First-principles data

Crystal; Case; Method; Remark; Result
clean copper (111) surface; "reaction C4H7O2* → C4H7O* + O* at a full inhibitor layer of butanoic acid (bound by nPrCOOH → C4H7O2* + ½ H2; 6.1 per nm²), in-plane cell area 1.48 nm²"; optB88-vdW//r2SCAN+rVV10; "r2SCAN+rVV10 missed its lab check on layers' densities and losses; the products may lie far above their lowest places"; reaction energy (to the adsorbed products) 1.86 eV
NH/TiN(111) (1 ML, adsorbed at the next-layer N sites); reaction Ru(dmbd)(CO)3 → Ru(dmbd)(CO)2* + CO (Ru(dmbd)(CO)3 = tricarbonyl(2,3-dimethylbutadiene)ruthenium), in-plane cell area 0.93 nm²; RPBE//r2SCAN+rVV10; "not checked against measurements; a product has no bond to the surface, and might desorb"; "reaction energy (from the separated reactants to the adsorbed products) 1.93 eV; reaction energy (from the separated reactants to the separated products) 1.82 eV; desorption energy of the gaseous product -0.11 eV"
amorphous HfO2 with 6.7 OH per nm²; "reaction O-[C5H10F3Si]* + Hf(NMe2)4 → O-Hf(NMe2)3* + [C5H10F3Si]NMe2 (Hf(NMe2)4 = tetrakis(dimethylamido)hafnium) at a full inhibitor layer of (dimethylamino)dimethyl(3,3,3-trifluoropropyl)silane (bound by SiMe2(C2H4CF3)(NMe2) + H* → SiC5H10F3* + C2H7N; 1.7 per nm²), 1.19 nm² cell"; optB88-vdW//r2SCAN+rVV10; "not checked against measurements; one patch of a glass that a learned potential made; other bonds change too"; "reaction energy (from the separated reactants to the adsorbed products) -0.96 eV; reaction energy (from the separated reactants to the separated products) -0.31 eV"
(110) face of silicon in which every outermost atom carries one hydrogen atom; reaction Si-H* + GeCl4 → Si-GeCl3* + HCl, in-plane cell area 1.25 nm²; r2SCAN+rVV10; not checked against measurements; "reaction energy (from the separated reactants to the adsorbed products) -0.19 eV; reaction energy (from the separated reactants to the separated products) 0.07 eV; desorption energy of the gaseous product 0.25 eV"
H-terminated Si0.5Ge0.5(100)-(2×1) (one H per dimer atom); reaction B2H6 → B2H5* + H* (opening one of the surface's Si-Ge bonds), in-plane cell area 1.22 nm²; r2SCAN+rVV10; "not checked against measurements; one random arrangement of the alloy"; reaction energy (from the separated reactants to the adsorbed products) 0.03 eV
bare a-Al2O3; "reaction Ru(EtCp)2 → Ru(EtCp)* + EtCp* (Ru(EtCp)2 = bis(ethylcyclopentadienyl)ruthenium) at a full inhibitor layer of aniline (bound by aniline → C6H6N* + H*; 2.7 per nm²), less one molecule per cell,, in-plane cell area 1.11 nm²"; rev-vdW-DF2//r2SCAN+rVV10; "not checked against measurements; one patch of a glass that a learned potential made"; reaction energy (from the separated reactants to the adsorbed products) 2.51 eV
OH-terminated amorphous SiO2 (4.1 OH nm⁻²); "reaction [C7H5O2]* + MoO2Cl2 → Cl* + [C7H5O2]MoO2Cl at a full inhibitor layer of benzoic acid (bound by PhCOOH + OH* → C7H5O2* + H2O; 3.4 per nm²), in-plane cell area 1.45 nm²"; optB88-vdW//r2SCAN+rVV10; "not checked against measurements; one patch of a glass that a learned potential made; the slab has a lower form"; reaction energy (from the separated reactants to the separated products) 0.91 eV
clean cobalt (0001) surface; reaction Ru(acac)2(CO)2 → Ru(acac)2(CO)* + CO* (Ru(acac)2(CO)2 = bis(acetylacetonato)dicarbonylruthenium), in-plane cell area 1.47 nm²; rev-vdW-DF2//r2SCAN+rVV10; not checked against measurements; reaction energy (from the separated reactants to the adsorbed products) -2.77 eV
Ru(0001) + (2×2)-O_hcp at θ = 1/4; "reaction MoO2Cl2 → MoO2Cl* + Cl* at a full inhibitor layer of aniline (bound by aniline → C6H6N* + ½ H2; 4.0 per nm²), less one molecule per cell,, in-plane cell area 1.76 nm²"; rev-vdW-DF2//r2SCAN+rVV10; not checked against measurements; reaction energy (from the separated reactants to the adsorbed products) -2.37 eV
H-terminated 4H-SiC(0001) (one H per surface Si atom); reaction Si-H* + Ru(PhEt)(Et-chd) → Si-Ru(PhEt)(Et-chd·H)* (Ru(PhEt)(Et-chd) = (1-ethyl-1,4-cyclohexadiene)(ethylbenzene)ruthenium), in-plane cell area 0.98 nm²; rev-vdW-DF2//r2SCAN+rVV10; "not checked against measurements; on the hexagonally stacked one of this polytype's two terraces"; reaction energy (from the separated reactants to the adsorbed products, with the surface annealed) 0.66 eV
amorphous TiO2 with 4.1 OH per nm², carrying the product of Mo(C6H6)2 → Mo(C6H6)* + C6H6; reaction Mo(C6H6)* + H2 → MoH(C6H6)* + H* (with that H on an atom that held the fragment), 1.46 nm² cell; rev-vdW-DF2//r2SCAN+rVV10; "not checked against measurements; one patch of a glass that a learned potential made; the precursor's own reaction is doubtful; the reference surface relaxed to a lower form"; reaction energy (from the separated reactants to the adsorbed products) 0.50 eV
wurtzite CoO(0001) with 5.7 bridging OH per nm² (a model of cobalt's native oxide), carrying the product of O-H* + Mo(NMe2)4 → O-Mo(NMe2)3* + HNMe2; reaction Mo(NMe2)3* + H2 → MoH(NMe2)2* + HNMe2, in-plane cell area 1.40 nm²; HSE06-D3(BJ)//r2SCAN+rVV10; "not checked against measurements; its electronic state is in doubt; the precursor's own reaction is doubtful; the reference surface relaxed to a lower form"; reaction energy (from the separated reactants to the separated products) 0.16 eV
model native oxide of Mo: a-MoO3, 4.1 OH nm⁻²; "reaction O-H* + Hf(NMe2)4 → O-Hf(NMe2)3* + HNMe2 (Hf(NMe2)4 = tetrakis(dimethylamido)hafnium) at a full inhibitor layer of pyridine (bound by pyridine → C5H4N* + H*; 2.0 per nm²), in-plane cell area 1.46 nm²"; HSE06-D3(BJ)//r2SCAN+rVV10; "not checked against measurements; its electronic state is in doubt; one patch of a glass that a learned potential made"; reaction energy (from the separated reactants to the separated products) -1.60 eV
amorphous Si3N4 bearing 4.3 fluorine atoms and 4.3 NH groups per square nanometer; reaction F* + Hf(OtBu)4 → OtBu* + HfF(OtBu)3 (Hf(OtBu)4 = tetrakis(tert-butoxo)hafnium), in-plane cell area 1.16 nm²; optB88-vdW//r2SCAN+rVV10; "not checked against measurements; its edge-sharing tetrahedra may be unusually reactive; one patch of a glass that a learned potential made; the slab has a lower form"; "reaction energy (from the separated reactants to the adsorbed products) -1.98 eV; reaction energy (from the separated reactants to the separated products) -0.38 eV; desorption energy of the gaseous product 1.61 eV"
0.50 ML O/W(110) in the (2×1) phase (3-fold hollow sites); "reaction MoO2Cl2 → MoO2Cl* + Cl* at a full inhibitor layer of aniline (bound by aniline → C6H6N* + ½ H2; 3.5 per nm²), in-plane cell area 1.70 nm²"; optB88-vdW//r2SCAN+rVV10; not checked against measurements; reaction energy (from the separated reactants to the adsorbed products) 0.29 eV
bare NiAl(110) surface; "reaction [C4H9S]* + MoO2Cl2 → Cl* + [C4H9S]MoO2Cl at a full inhibitor layer of butanethiol (bound by BuSH → C4H9S* + ½ H2; 6.5 per nm²), in-plane cell area 0.92 nm²"; r2SCAN+rVV10; not checked against measurements; reaction energy (from the separated reactants to the separated products) 0.34 eV
Ge(100)-(2×1):H with one H per dimer atom; reaction Ge-H* + MoOCl4 → Ge-Cl* + MoHOCl3, in-plane cell area 1.28 nm²; HSE06-D3(BJ)//r2SCAN+rVV10 with a ωB97M-V cluster correction; not checked against measurements; "reaction energy (from the separated reactants to the adsorbed products) -0.94 eV; reaction energy (from the separated reactants to the separated products) -0.38 eV; desorption energy of the gaseous product 0.56 eV"
disordered RuO2 on Ru(0001) with an OH density of 3.8 nm⁻² (ruthenium native-oxide model); reaction RuCpEt(CO)2 → Ru(C5H5)(CO)2* + Et* (RuCpEt(CO)2 = dicarbonyl(cyclopentadienyl)(ethyl)ruthenium), in-plane cell area 1.57 nm²; optB88-vdW//r2SCAN+rVV10; "not checked against measurements; its electronic state is in doubt; one patch of a glass that a learned potential made"; reaction energy (from the separated reactants to the adsorbed products, with the surface annealed) -0.39 eV
clean molybdenum (110) surface; "reaction [O]* + MoOF4 → F* + [O]MoOF3* at a full inhibitor layer of acetic acid (bound by AcOH → C2H3O* + O* + ½ H2; 3.9 per nm²), in-plane cell area 1.54 nm²"; rev-vdW-DF2//r2SCAN+rVV10; not checked against measurements; reaction energy (from the separated reactants to the adsorbed products) -1.55 eV
bare NiSi(010), in the setting Pnma, whose b is the shortest axis; "reaction [C4H9S]* + Ru(tmm)(CO)3 → [C4H9S]Ru(tmm)(CO)2* + CO (Ru(tmm)(CO)3 = tricarbonyl(trimethylenemethane)ruthenium) at a full inhibitor layer of butanethiol (bound by BuSH → C4H9S* + H*; 4.4 per nm²), 1.13 nm² cell"; rev-vdW-DF2//r2SCAN+rVV10; "not checked against measurements; the slab has a lower form"; "reaction energy (from the separated reactants to the adsorbed products) 1.53 eV; reaction energy (from the separated reactants to the separated products) 2.19 eV"
bare TiC(100) surface; reaction HfCp(NMe2)3 → Hf(C5H5)(NMe2)2* + NMe2* (HfCp(NMe2)3 = (cyclopentadienyl)tris(dimethylamido)hafnium), in-plane cell area 1.21 nm²; r2SCAN+rVV10; not checked against measurements; reaction energy (from the separated reactants to the adsorbed products) -2.02 eV
hydroxylated rutile SnO2(110), with 4.7 terminal OH and 4.7 bridging OH per nm²; reaction O-H* + Ru(EtCp)2 → O-Ru(EtCp)* + EtCpH (Ru(EtCp)2 = bis(ethylcyclopentadienyl)ruthenium), in-plane cell area 1.29 nm²; r2SCAN+rVV10; "not checked against measurements; sensitive to the slab's thickness"; reaction energy (from the separated reactants to the separated products) 1.44 eV
amorphous WO3 with 4.1 OH per nm² (a model of tungsten's native oxide), carrying the product of Mo(PhEt)2 → Mo(PhEt)* + PhEt; reaction Mo(PhEt)* + H2 → MoH(PhEt)* + H* (with that H on an atom that held the fragment), in-plane cell area 1.46 nm²; rev-vdW-DF2//r2SCAN+rVV10; "not checked against measurements; one patch of a glass that a learned potential made; the path runs on past a lower product; the precursor's own reaction is doubtful"; reaction energy (from the separated reactants to the adsorbed products) 0.05 eV
bare TaN(100) (cubic, distorted); reaction Ru(dmbd)(CO)3 → Ru(dmbd)(CO)2* + CO* (Ru(dmbd)(CO)3 = tricarbonyl(2,3-dimethylbutadiene)ruthenium), in-plane cell area 1.54 nm²; optB88-vdW//r2SCAN+rVV10; "not checked against measurements; a structure isn't fully relaxed; its electronic state is in doubt; the ideal slab's distortion is peculiar to this cell"; reaction energy (from the separated reactants to the adsorbed products, with the surface annealed) -2.69 eV